compound & space group & case & functional & remark & result \\
\hline
orthorhombic InMgYS4 & Imma & lithium replacing magnesium & r2SCAN with HSE06 band edges & - & unpaired electrons (charge +3) 0.00; unpaired electrons (charge 0) 1; unpaired electrons (charge -1) 0.00 \\
orthorhombic ordered Sr0.25Ca0.75Te & Cmmm & nitrogen replacing tellurium, atomic position 4i: 0, 0.25, 0 & r2SCAN+rVV10 with HSE06 band edges & - & unpaired electrons (charge +1) 0.00; unpaired electrons (charge 0) 1; unpaired electrons (charge -1) 0.00 \\
K2NiF4-type Ca2SiO4 & - & native oxygen interstitial & r2SCAN with HSE06 band edges & - & unpaired electrons (charge +1) 1; unpaired electrons (charge 0) 0.00; unpaired electrons (charge -1) 1; unpaired electrons (charge -2) 0.00 \\
monoclinic SnCdSbP & Cc & vacancy on the phosphorus sublattice & r2SCAN+rVV10 with HSE06 band edges & further charges may be stable & unpaired electrons (charge 0) 1; unpaired electrons (charge -1) 0.00 \\
wurtzite CdSe & - & chromium replacing cadmium & r2SCAN+rVV10 with HSE06 band edges & - & unpaired electrons (charge +2) 2; unpaired electrons (charge +1) 3; unpaired electrons (charge 0) 4 \\
orthorhombic Ba4B2ON4 & Cmce & vacancy on the oxygen sublattice & r2SCAN with HSE06 band edges & further charges may be stable & unpaired electrons (charge +2) 0.00; unpaired electrons (charge +1) 1; unpaired electrons (charge 0) 0.00 \\
orthorhombic ordered Cd0.25Zn0.75Se & Amm2 & native selenium interstitial & r2SCAN+rVV10 with HSE06 band edges & - & unpaired electrons (charge +1) 1; unpaired electrons (charge 0) 0.00 \\
tetragonal AlCuBr4 & P-42c & magnesium replacing copper & r2SCAN+rVV10 with HSE06 band edges & - & unpaired electrons (charge +1) 0.00; unpaired electrons (charge 0) 1; unpaired electrons (charge -1) 0.00 \\